{"formula": "orthorhombic intermetallic FeAl5", "sg": "Pmma", "case": "(001) surface plane, 20.8 Å film", "xc": "DFT (PBEsol)", "work function φ [eV]": 4.34}
{"formula": "monoclinic SnZnCs2Te3Se", "sg": "Cm", "xc": "DFT (r2SCAN)", "hole effective mass m_h* harmonically averaged over directions [m_0]": 0.566, "Hill-averaged shear modulus G_H [GPa]": 9.99, "Young's modulus (Voigt–Reuss–Hill average) [GPa]": 25.25, "energy of mixing ΔE_mix (reference states: Cs2ZnSnTe4 and Cs2ZnSnSe4, both in space group I-42m) [meV per atom]": 8.099, "VRH Poisson's ratio": 0.264, "polycrystalline P-wave velocity [km/s]": 2.491}
{"formula": "tetragonal titanium oxide (Ti4O5)", "sg": "I4/m", "case": "C on the O site (5-fold site), 1 in 20", "xc": "r2SCAN+D3(BJ)", "electronic density of states near the Fermi level (within about 0.4 eV) [states/eV per atom]": 0.403}
{"formula": "tetragonal copper chromium selenide (Cu2CrSe4)", "sg": "I-42m", "case": "two-dimensional (2D) nanosheet, 1 layer", "xc": "HISS", "electron affinity [eV]": 4.35}
{"formula": "tetragonal intermetallic Co2AgAl3", "sg": "P4/mmm", "xc": "SevenNet-l3i5 (machine-learned potential)", "single-crystal elastic constant C44 [GPa]": 20.12, "VRH Poisson's ratio": 0.369, "polycrystalline P-wave velocity [km/s]": 5.043, "isotropic aggregate V_S [km/s]": 2.296, "Debye temperature Θ_D from the average sound velocity [K]": 325.4}
{"formula": "MgCdZn2Se3S", "sg": "Cm", "xc": "hybrid DFT (HSE06)", "calculated VBM–CBM gap [eV]": 2.34}
{"formula": "cubic intermetallic ZrAuIn", "sg": "F-43m", "case": "(110) surface plane, 11.3 Å film", "xc": "optB88-vdW", "remark": "doubtful: it includes the strain energy of another functional's geometry", "surface energy per unit area [J/m2]": 1.80}
{"formula": "MgYPt2", "sg": "P4/mmm", "xc": "BLYP", "remark": "doubtful", "Fermi-surface average of v_F [10⁵ m/s]": 6.403}
{"formula": "cubic rubidium calcium cadmium fluoride (Rb2CaCdF6)", "sg": "Fm-3m", "case": "neutral native Ca interstitial, 40-atom cell, from the pure elements", "xc": "SevenNet-0+D3(BJ) (machine-learned potential)", "formation energy [eV]": -0.51}
{"formula": "Y8Ge5Sn", "sg": "I-4", "case": "neutral Ge vacancy (site 1 of 2), 28-atom cell", "xc": "BEEF-vdW", "electronic density of states near the Fermi level (within about 0.4 eV) [states/eV per atom]": 0.651}
{"formula": "tetragonal Bi2EuO4Br", "sg": "P4/mmm", "xc": "DFT (PBEsol)", "electronic density of states near the Fermi level (within about 0.4 eV) [states/eV per atom]": 0.659, "spin polarization around the Fermi energy [%]": 99.78, "maximum site-projected spin moment [μ_B]": 6.066}
{"formula": "rhombohedral sodium lithium scandium chloride (Na2LiScCl6)", "sg": "R3", "xc": "DFT (r2SCAN)", "cell parameter a [Å]": 6.719, "unit cell dimension c [Å]": 17.67}
{"formula": "tetragonal titanium tantalum niobium nitride (Ti2TaNbN4)", "sg": "I4/mmm", "case": "(100) surface plane, 6.5 Å film", "xc": "HSEsol", "remark": "doubtful: it includes the strain energy of another functional's geometry", "surface energy per unit area [J/m2]": 1.61}
{"formula": "tetragonal intermetallic CaMg4La5", "sg": "P4/mmm", "case": "(110) surface plane, 5.6 Å film", "xc": "DFT (r2SCAN)", "surface energy per unit area [J/m2]": 0.73}
{"formula": "FePt4Pd", "sg": "P4/mmm", "case": "(110) surface, 3.9 Å film", "xc": "HISS", "work function φ [eV]": 5.30}
{"formula": "Au4Ag4Sn", "sg": "I4/mmm", "case": "neutral Au vacancy, 27-atom cell, from the pure elements", "xc": "r2SCAN+SOC", "remark": "doubtful: it includes the strain energy of another functional's geometry", "formation energy [eV]": 0.59}